First-principles data

We ran harmonic transition-state theory on r²SCAN+rVV10//rev-vdW-DF2 on N2H4* → 2 NH2* at an Ir(211) surface covered beforehand by 1.6 (EtCp) per square nanometre (A = 1.82 nm²) (remark: the same calculation in rev-vdW-DF2 missed its lab check on clean surfaces' barriers) and found that its log10 of the forward rate constant in s⁻¹ (200 °C) is 11.1, its log10 of the forward rate constant in s⁻¹ (300 °C) is 11.5, its log10 of the forward rate constant in s⁻¹ (400 °C) is 11.7 and its log10 of the backward rate constant in s⁻¹ (300 °C, per site at unit coverages) is -12.1.